Computed values

* Zr$_{2}$Cu (C2/m, monoclinic): DFT-PBEsol density of states N(E) averaged over approximately E$_{F}$ ± 0.2 eV 0.997 states/eV per atom
* AlGa$_{4}$As$_{5}$ (R3m, rhombohedral), Ge-on-Ga substitution (GeGa) (site 3 of 4), 1 out of 12: DFT-PBEsol lattice constant a 4.038 angstrom, avg. dopant–NN distance (4 neighbors) 2.509 angstrom, relative change in mean atomic volume 0.906 %
* VWNb$_{2}$O$_{8}$ (P2/m, monoclinic), F-on-O substitution (F$_{O}$) (next to 2 Nb and 1 W), 1 out of 16: DFT (LDA) ΔE$_{sub}$ 0.45 eV
* VTi$_{2}$WO$_{8}$ (Cmm2, orthorhombic), neutral vacant O site (Va$_{O}$) (site 1 of 4), 24-atom supercell, referenced to the pure elements: DFT-PBE formation energy E$_{f}$ 4.76 eV
* InAl$_{3}$ (100) surface (I4/mmm, tetragonal), t$_{film}$ = 4.2 Å: DFT-PBE vacuum work function 4.30 eV
* Pt2GeSi (P21/m), (010) surface, 5.5 Å film: DFT-PBE vacuum work function 4.73 eV
* Al$_{3}$In$_{2}$As$_{5}$ (100) surface (Imm2, orthorhombic), t$_{film}$ = 8.3 Å: DFT (LDA) electron affinity χ 4.16 eV
* Sn$_{6}$C$_{5}$Ge (P3m1, trigonal): DFT (r2SCAN) density of states N(E) averaged over approximately E$_{F}$ ± 0.4 eV 0.165 states/eV per atom
* zirconium(IV) selenide (P6$_{3}$/mmc, hexagonal), atomically thin sheet, 1 layer thick: PBE+D3(BJ) average nearest-neighbor distance 2.711 angstrom, out-of-plane distance between the outermost atoms 3.389 angstrom, lattice constant a 3.665 angstrom
* TaN, (10-10) film, about 8 Å thick, with Hf for the outermost Ta: DFT-PBEsol calculated E$_{g}$ 0.00 eV
* willemite-II Si3N4 (I-43d): DFT (LDA) calculated max. energy gap near E$_{F}$ 3.951 eV, calculated highest occupied to lowest unoccupied eigenvalue gap 3.951 eV [lab value: Si3N4 (amorphous): band gap 5.0 eV (approximate value)]
* Ge$_{3}$Si$_{5}$ (Pm, monoclinic), Ga-on-Si substitution (GaSi) (site 5 of 5), 1 out of 20: DFT-PBE calculated max. energy gap near E$_{F}$ 0.268 eV, calculated highest occupied to lowest unoccupied eigenvalue gap 0.000 eV
* SnGeSb$_{2}$ (I$\bar{4}$2d, tetragonal): DFT-PBEsol (remark: doubtful: the k-mesh, or the interpolation on it, may be too coarse) density of states N(E) averaged over approximately E$_{F}$ ± 0.4 eV 0.504 states/eV per atom
* α-SnO (P4/nmm), sheet, 4 layers: r2SCAN+D3(BJ) electron affinity χ 3.93 eV [lab value: SnO (P4/nmm): electron affinity 3.8 eV (printed film about 4 nm thick, UPS)]
* SnPbO$_{2}$ (P4mm, tetragonal), atomically thin sheet, 2 layers thick: HSE06@PBE (remark: doubtful) electron affinity χ 3.96 eV
* InScN$_{2}$ (110) surface (P4/mmm, tetragonal), t$_{film}$ = 6.8 Å: DFT (r2SCAN) electron affinity χ 3.66 eV